Calculated properties

Calculations on a near-interfacial As-centered dangling bond (back-bond atoms: 2 Ga) in Al2O3-covered, As-terminated GaAs(001) (0.7 Å into the GaAs from interface 1, the upper As-terminated (001) face of GaAs against Al2O3, total charge +1, reaction: As-H + H in a bond of the channel → bare As + H2) with r2SCAN (remark: one path at one site in one model; the bonds that change differ from those named; only one step of a longer route, starting from an intermediate; a lower spin state wasn't relaxed; not checked against measurements) yield an energy of the transition state relative to the neutral dangling bond alone, H2 in the gas and a hole at the valence edge of GaAs of 0.43 eV.